bare buckled-dimer Ge(100)-p(2×2) + O (1.6 nm⁻²), recoil ejection of Ge from the surface, 0 K, 1.28 nm² cell, one trajectory: Ge kicked outward along the normal with 5.984 eV, 3 Ge-Ge and 2 Ge-O bonds to the surface, 0.82 Å below the topmost atom | r2SCAN molecular dynamics | potential energy gain after 14.63 fs 0.95 eV | potential energy gain after 27.8 fs 1.99 eV | potential energy gain after 45.05 fs 2.15 eV | potential energy gain after 62.99 fs 2.40 eV | potential energy gain after 83.99 fs 3.34 eV | potential energy gain after 110.99 fs 4.20 eV
bare Mo(110) slab, one impact of a neutral 50 eV Ar atom, incident perpendicular to a 0 K slab, targeted 0.1 Å from the uppermost Mo atom, undeflected path passing 0.10 Å from a top Mo atom and 1.47 Å from one 2.1 Å below the top, depths positive below and negative above the uppermost host atom | r2SCAN molecular dynamics (remark: one trajectory, not a mean) | potential energy gain after 566.6 fs 10.58 eV
bare W(110) slab, one impact of a neutral 25 eV Xe atom, projectile launched perpendicular to the surface, aimed to miss top-layer tungsten by 0.87 Å and tungsten 2.1 Å deep by 0.84 Å, 0 K substrate, depths taken from the highest host atom, negative above it | r2SCAN molecular dynamics (remark: one trajectory, not a mean) | potential energy gain after 60.8 fs 11.27 eV | potential energy gain after 89 fs 12.48 eV | potential energy gain after 137.9 fs 12.04 eV | potential energy gain after 161.4 fs 13.68 eV | potential energy gain after 184.9 fs 12.90 eV | potential energy gain after 231.8 fs 8.57 eV
bare Si(100), with buckled dimers (p(2×2)), one impact of a neutral 50 eV Ar atom, incident along the normal, on a line that passes 1.31 Å from Si 0.7 Å below the top and 0.90 Å from Si 1.4 Å below the top, slab at 0 K, depths below the host's highest atom, negative above it | r2SCAN molecular dynamics (remark: one trajectory, not a mean) | potential energy gain after 24.4 fs 19.75 eV | potential energy gain after 33.5 fs 9.47 eV | potential energy gain after 91.1 fs 30.91 eV | potential energy gain after 193.7 fs 29.76 eV | potential energy gain after 244.7 fs 28.48 eV | potential energy gain after 307.7 fs 26.43 eV
reconstructed a-SiO₂ surface with F, one impact of a neutral 5 eV F atom, incidence along the surface normal, impact parameter 0.56 Å with respect to F at 1.4 Å depth and 0.92 Å with respect to Si at 2.3 Å depth, surface temperature 0 K, depth counted downward from the top host atom | r2SCAN molecular dynamics (remark: one trajectory, not a mean; a learned potential made the glass) | potential energy gain after 88.6 fs 1.98 eV | potential energy gain after 112.6 fs 2.60 eV | potential energy gain after 154.5 fs 2.02 eV | potential energy gain after 196.5 fs 1.94 eV